Calculations on W substituting for In near the a-HfO2/a-In3GaZn2O8 interface (0.7 Å into the amorphous In3GaZn2O8 from interface 2, at a site bonded to 6 O) with hybrid DFT (HSE06) (remark: one site in one model; shallow levels aren't counted; includes a wider rearrangement of the stack) yield an equilibrium charge state over the entire bandgap of amorphous In3GaZn2O8 of 3 e.